| Formula | Space group | System | Method | Remark | Result |
|---|---|---|---|---|---|
| cubic GaSb | F-43m | vacant Ga site at the Sb-core 90° Shockley partial dislocation, Burgers vector 1/6⟨112⟩, line along ⟨110⟩, glide plane (111), core structure: glide set, with the double-period reconstruction, one defect per 17.3 Å of line | HSE06 on r2SCAN geometries | not checked against measurements; an electronic state is unsure | lowest-formation-energy charge state in the dislocation core, EF at midgap -3 e; most stable charge state in the bulk with the Fermi level at mid-gap -3 e; ε(0/-1) − E_VBM in the bulk 0.11 eV; ε(-1/-2) − E_VBM in the bulk 0.21 eV; ε(-2/-3) − E_VBM in the bulk 0.38 eV |
| zircon-type HfSiO4 | - | Sb_{Hf}, charge 0, spin 1/2, about D2d symmetry, nucleus: O with 1 Si at 1.62 Å and 2 Hf at 2.11 to 2.27 Å, 4.54 Å from the atom with the most spin, mean of 4 alike | PBEsol on HSE06 geometries | this charge is never the stable one | ¹⁷O Fermi contact term -7.21 MHz; ¹⁷O anisotropic hfi parameter (A∥ − a)/2 -2.15 MHz; spin density integrated over the atom's Voronoi cell 0.013 electrons |
| H-adatom-decorated Mn_Mo in isolated 1L 2H-MoTe2 | - | - | rev-vdW-DF2 | the same atoms are lower as another defect; its spin or shape changed in this method; not checked against measurements | association energy for neutral pair from neutral constituents (energy released on pairing) 0.61 eV |
| (V_O + N) near the interface of GaN(0001) with overlying Al2SiO5 | - | a-Al2SiO5/GaN(0001) Ga-face, interface 1, 0.8 Å into the a-Al2SiO5 | HISS | one site in one model; the glass itself may hold the carrier; the same calculation in HSE06 missed its lab check | ε(+3/+2) − E_VBM, GaN 0.08 eV |
| Hhfac adsorbed on Al/Cu-terminated θ-CuAl2(101) | - | Hhfac: hexafluoroacetylacetone (enol) | rev-vdW-DF2 | this method missed its lab check on binding energies | harmonic Gibbs free energy of adsorption at 10 Pa and 200 °C -0.44 eV; harmonic Gibbs free energy of adsorption at 10 Pa and 300 °C -0.15 eV; harmonic Gibbs free energy of adsorption at 10 Pa and 400 °C 0.14 eV |
| Ir | Fm-3m | Ar migration by the interstitial mechanism | PBEsol + harmonic transition-state theory on rescaled r2SCAN geometries and vibrations | not checked against measurements; the small cell strains the interstitial, raising its energy; the small cell strains the saddle, raising its energy; most of the impurity would be trapped at vacancies, so a measured diffusivity would be lower | common logarithm of the diffusion constant in m² s⁻¹ at 100 °C -19.4; common logarithm of the diffusion constant in m² s⁻¹ at 400 °C -13.5; common logarithm of the diffusion constant in m² s⁻¹ at 800 °C -10.7; effective activation energy of diffusivity, −kB d(ln D)/d(1/T), at 400 °C 0.99 eV; log10 of the diffusion pre-exponential factor D0 (m²/s) at 400 °C -6.1 |
| orthorhombic Ni2Si | Pnma | Mg diffusing by the vacancy mechanism, Ni sublattice, paired with V_Ni, lattice parameters b < a < c, rich limits at the elemental references or the onset of spontaneous vacancy formation, other compounds not considered | RPBE on r2SCAN geometries | the same calculation in r2SCAN missed its lab check; diffusion in real samples may be far faster | activation energy of diffusion with equilibrium vacancies, Ni-rich 2.28 eV; activation energy of diffusion with equilibrium vacancies, Si-rich 1.51 eV |
| monoclinic ZrO2 (P21/c) alloyed with Zn and W at 6.25% and 6.25% of the metal sites, respectively | - | 0 GPa, Zr28Zn2W2O64 quasirandom supercell, single configuration | r2SCAN | not checked against measurements | total energy difference with respect to the polar Pca2_1 polymorph -43.6 meV per formula unit |
| amorphous Ga-Zn oxide (Ga:Zn = 1:1) | - | O atom (of a hydroxyl; neighbours Ga at 1.83 Å (which has 4 O), Ga at 2.04 Å (5 O); H at 0.968 Å; 0.97 Å from the defect) at an O vacancy holding two H (charge +2; as one H on metal and a hydroxyl; the missing O was bonded to 2 Ga and 1 Zn; nearest metals Ga at 1.7 Å, Ga at 1.9 Å, Zn at 2.3 Å, Zn at 2.7 Å and Ga at 3.4 Å) | r2SCAN | such values missed their lab check; a learned potential made the glass | ¹⁷O C_Q 7.52 MHz; electric-field-gradient (EFG) asymmetry η 0.79 |
| amorphous SiO2 on amorphous InGaZnO4 | - | O atom (bonded to 1 H at 0.96 Å and 2 In at 2.10 to 2.19 Å; bonded to the added H; 4.0 Å into the amorphous InGaZnO4 from the interface) at an O vacancy with added 2 H (charge +4; 6.0 Å into the amorphous InGaZnO4 from the interface) in a stack | r2SCAN ΔSCF on HSE06 geometries | atoms' shifts narrowly missed their lab check; one small model of the interface; includes a wider rearrangement of the stack; an unsure alignment; the passivant doesn't stay bonded at the defect | defect-induced shift in the O 1s binding energy of the same atom 2.10 eV |
| alpha-Al2O3 | R-3c | Fe_{i}, lowest-energy configuration for each charge state | HSE06 | the spin is unsure; not checked against measurements | shift of the defect formation energy on -1.5% hydrostatic volume change, q = +2, Fermi level pinned at the valence band maximum 244 meV; shift of the defect formation energy on +1.5% hydrostatic volume change, q = +2, Fermi level pinned at the valence band maximum -234 meV; change in defect formation energy at -2% biaxial strain in the (001) plane for charge state +2, with the Fermi level at the VBM 370 meV; change in defect formation energy at +2% biaxial strain in the (001) plane for charge state +2, with the Fermi level at the VBM 96 meV; change in defect formation energy at -1% strain under uniaxial stress along [100], charge state +2, Fermi level at the VBM 66 meV; change in defect formation energy at +1% strain under uniaxial stress along [100], charge state +2, Fermi level at the VBM 17 meV |
| gas-phase dissociation ScCl3(PMe3)⁻ → ScCl2(PMe3) + Cl⁻ | - | - | ωB97M-V//ωB97X-D3(BJ) | not checked against measurements | reaction energy for dissociation at 0 K 2.60 eV |
| outward diffusion of F at the Ni/Si-terminated NiSi(111) surface | - | axes b < a < c, the most weakly bound atom of an adsorbed layer of 5.2 F atoms/nm² (4 per cell), with the others left on the surface, from its most stable site up to 2.15 Å deep to that on the surface | rev-vdW-DF2 + harmonic transition-state theory | not checked against measurements; metastable, as a structure with another adatom moved lies lower; a whole plane shifted sideways, so it may depend on the slab's size; the saddle leads to a state with another adatom moved | log10 k (k in s⁻¹) at 200 °C 10.8; log10 k (k in s⁻¹) at 300 °C 11.1; log10 k (k in s⁻¹) at 400 °C 11.4 |
| cubic Ni3Si | Pm-3m | Ge solute, chemical potentials bounded by the elemental phases or spontaneous vacancy formation, competing compounds not considered | PBEsol on r2SCAN geometries | not checked against measurements | Q_int (equilibrium, Ni-rich, from the most stable site) 5.81 eV; Q_int (equilibrium, Si-rich, from the most stable site) 4.63 eV |
| the reaction Sc(acac)3* → Sc(CH3C(O)CHC(CH2)O)(acac)2* + H* on Al/Sc-terminated Al3Sc(111) precovered with 4.9 CH3 per nm² | - | 2.03 nm² cell, acac: acetylacetonate | optB88-vdW//rev-vdW-DF2 | the same calculation in rev-vdW-DF2 missed its lab check on clean surfaces' barriers; any barrier to entering the layer is left out | transition-state level on the energy profile, with the gas-phase reactant as zero -0.69 eV |
| amorphous In-Ga-Zn-O (In:Ga:Zn = 2:3:1) | - | H atom (neighbours Zn at 1.64 Å (which has 3 O), Zn at 1.66 Å (3 O); nearest O at 2.48 and 2.77 Å) at an O vacancy holding one H (charge -1; as H on metal; the missing O was bonded to 1 In, 1 Ga and 2 Zn; nearest metals Zn at 1.8 Å, Zn at 1.9 Å, Ga at 2.1 Å, In at 2.4 Å and In at 3.4 Å) | r2SCAN | such values missed their lab check, which had only other elements; a learned potential made the glass; metals trap two of the electrons, and in HSE06 such forms are almost never as stable as charge +1; the sign means little, as η is near 1 | NQCC C_Q for ²H -0.044 MHz; electric-field-gradient (EFG) asymmetry η 0.89 |
| HfZrO4 | Pc | La on Hf's site next to Sc on Hf's site, polar orthorhombic phase, Hf and Zr in alternate (001) planes, charge -1, spin 1/2, about C1 symmetry, nucleus: Hf with 7 O at 2.05 to 2.20 Å, 3.12 Å from the atom with the most spin | HSE06 | this charge is never the stable one | spin density integrated over the atom's Voronoi cell -0.006 electrons; atomic d spin population ρd (PAW sphere) -0.005 electrons |
| bare Mo(110) surface | - | band of the Al-O stretch of O bonded to Al, C and two Mo (mixed with the skeletal bend at O bonded to Al, C and two Mo; skeletal bend at Mo bonded to Al, 10 Mo and O; the higher in wavenumber of 2 such; one mode per cell) at the reacting site after the step AlMe2(OiPr) → AlMe(OiPr)* + Me*, lateral cell size 1.1 nm² | rev-vdW-DF2 | such values missed their lab check in r2SCAN+rVV10; the product may have lower forms | ν̃_harm 465 cm^-1 |
| beta-Ga2O3 | C2/m | F on O's site next to Zn on Ga's site, charge +1, spin 1/2, on the Ga site with 4 O at a mean 1.84 Å and the O site with 3 Ga at a mean 1.91 Å, about C1 symmetry, nucleus: Ga with 4 O at 1.82 to 1.88 Å, 3.28 Å from the atom with the most spin | HSE06 | - | ⁶⁹Ga quadrupole coupling constant 21.6 MHz; EFG asymmetry (Vxx − Vyy)/Vzz 0.79; spin density integrated over the atom's Voronoi cell -0.003 electrons; atomic s spin population ρs (PAW sphere) -0.002 electrons; p-orbital spin population in the atom's PAW sphere -0.003 electrons; atomic d spin population ρd (PAW sphere) 0.002 electrons |
| diamond (C) | - | Ag_{C}, 0 charge state, S = 3/2, nearly tetrahedral (Td) symmetry | DD-PBE0 on HSE06 geometries | - | total net spin on silver atoms 0.53 electrons; total net spin on carbon atoms 2.47 electrons |
| As vacancy in the interfacial region between Al2O3 and the In-terminated InAs(001) substrate | - | 8.2 Å into the InAs from interface 2, the lower cation-terminated (001) face of InAs against Al2O3, at a site bonded to 4 In | HSE06 | one site in one model; a charge may be bound only by the small cell | integrated spin density in charge state -2 1 μ_B; shortest In-In distance across the vacancy in charge state -2 3.02 angstrom; Hirshfeld spin on the main spin-bearing atom, In, q = -2 0.16 μ_B |
| alpha-quartz SiO2 | P3221 | Al on Si's site next to interstitial H, net spin 1 μB at charge +1 and 0 μB at charge 0 | HISS | from an extrapolated curve; such barriers missed their lab check, and real ones can be far lower | classical hole capture barrier at charge 0 from the configuration coordinate diagram 0.09 eV; Marcus barrier for hole capture in charge state 0 0.11 eV |
| clean C54-TiSi2(001) slab | - | surface Si atom (bonded to Si and 3 Ti, and to N of the adsorbate; 0.1 Å above the adsorbate-free surface's top heavy atom) beside intact adsorbed SiH2(NHtBu)2, adsorbate coverage of 0.64 per nm² | r2SCAN ΔSCF on r2SCAN+rVV10 geometries | its lab check passed, but had no case like this; the thin slab distorts; the surface is metastable, as it has a lower form; at best metastable, as a reacted form is lower | EB(Si 2p3/2) (EF = 0, calibrated to one experimental line) 99.53 eV; Si 2p3/2 CLS relative to the substrate component 0.56 eV; Si 2p3/2 BE shift from the substrate line (initial-state part only) 0.57 eV; screening component of the substrate-referenced silicon 2p3/2 binding-energy shift -0.01 eV |
| Zn2SnO4 (P4122) with 3.12% of the O sites occupied by H (1.5×10²¹ cm⁻³) | - | neutral dopants in a periodic supercell, site with 3 Zn and 1 Sn neighbours, lattice fixed at the undoped host's r2SCAN values, site symmetry 1, without spin-orbit coupling | r2SCAN | not checked against measurements | n/ND 1 |
| rhombohedral ZnInGaO4 | R3m | Ag_{Zn}, ordered cell, q = +1, no phonon-electron scattering, n_def = 1e20 cm⁻³, isotropic average | HSE06 (partly with r2SCAN force constants) + T-matrix and Boltzmann transport | the same calculation in r2SCAN missed its lab check on dopants that give free carriers; the real, disordered material conducts heat much less well | LTC at 300 K with the defect modelled solely by its mass difference ΔM 22.8 W/m-K |
| TiO2(001) (anatase, hydroxylated, terminal OH at 4.7 nm⁻²) | - | surface Ti atom (bonded to 5 O, and to O of the adsorbate; 1.6 Å below the adsorbate-free surface's top heavy atom; one of 2 alike) beside reacted MeSO3H (split into CH3O3S (on Ti) and H (on O)), adsorbate coverage of 0.78 per nm² | PBEsol ΔSCF on r2SCAN+rVV10 geometries | its lab check passed, but had no case like this; the real surface's full reconstruction is left out; its calibration, in a metal, may not carry over; other products may be lower; less sure for a transition metal in a compound | BE(Ti 2p3/2) relative to E_vac of the surface prior to adsorption (single-line experimental calibration) 463.14 eV |
| Ge(100)-(2×1), with one H on each dimer atom | - | C atom (in C2H5Zn; bonded to 2 H, C and Zn) of the adsorbed product of the step Ge-H* + ZnEt2 → Ge-ZnEt* + C2H6, coverage 0.78 per nm² | r2SCAN on r2SCAN+rVV10 geometries | the product may have lower forms | ground-state q_Bader(C) -0.28 e; Bader charge on core-ionised C, counting the hole's positive charge -1.14 e; Bader electrons gained by the adsorbate upon core-hole creation (overestimates the charge transfer) 0.42 |
| SiH2I2* scission to SiH2I* + I* on Si-terminated IrSi (011) (axis convention b < a < c) precovered by 8.9 Cl nm⁻² | - | simulation cell of 1.57 nm² in the surface plane | harmonic transition-state theory on RPBE//rev-vdW-DF2 | it may split as it lands; DFT didn't follow the whole path; the reactant is unbound in this method, so this means little | base-10 logarithm of the forward reaction rate constant in s⁻¹ at 200 °C -11.5; base-10 logarithm of the forward reaction rate constant in s⁻¹ at 300 °C -7.5; base-10 logarithm of the forward reaction rate constant in s⁻¹ at 400 °C -4.6 |
| AuAl2 | Fm-3m | Os on Al's site | PBEsol on r2SCAN geometries | not checked against measurements | solution energy of Os relative to bulk Os and bulk Al 3.08 eV |
| reaction SiCl4* → SiCl3* + Cl* on Si-terminated NbSi2(10-12) precovered with 6.5 CH3 per nm² | - | simulation cell of 1.53 nm² in the surface plane | optB88-vdW//rev-vdW-DF2 | the same calculation in rev-vdW-DF2 missed its lab check on clean surfaces' barriers; the barrier may be too high, as the path starts above the reactants' lowest state; the surface itself rearranges; may include a further rebuilding of the surface; the barrier may be too low, as DFT didn't follow the whole path | transition-state level on the energy profile, with the gas-phase reactant as zero 0.98 eV |
| W substituting for Co at the Σ3 (112)[1-10] symmetric tilt grain boundary in fluorite CoSi2 | - | one solute atom per 1.04 nm² | PBEsol | not checked against measurements; the fracture surfaces are metastable; a lower, rearranged form isn't counted | change in ideal work of separation per segregant atom, Rice-Wang thermodynamic model, segregant at its most favourable site on either fracture surface (negative if embrittling) -0.50 eV |
| bare Ru(0001) surface | - | one impact of a neutral 25 eV Kr atom, incident at 90° to the surface plane, undeflected path 0.77 and 1.30 Å from Ru atoms at the top and 2.0 Å below it, respectively, target temperature 0 K, depth increasing inward from the highest host atom | r2SCAN molecular dynamics | one trajectory, not a mean | potential energy change at 1.3 fs -0.05 eV; potential energy change at 9.8 fs -0.06 eV; potential energy change at 18.4 fs 0.06 eV; potential energy change at 27 fs 0.93 eV; potential energy change at 36.1 fs 7.73 eV; potential energy change at 40.6 fs 12.90 eV |